First-principles data

hydroxylated monoclinic HfO2(-111) surface (2.3 terminal OH/nm², 2.3 bridging OH/nm²), Ru atom (bonded to 8 C) of intact adsorbed RuCpEt(CO)2, adsorbate coverage of 0.76 per nm² by PBEsol ΔSCF on r2SCAN+rVV10 geometries (remark: not checked against measurements; less sure for a transition metal in a compound) → core-level Ru 3d5/2 binding-energy shift (relative to Ru bonded to 8 C in gaseous RuCpEt(CO)2) -0.07 eV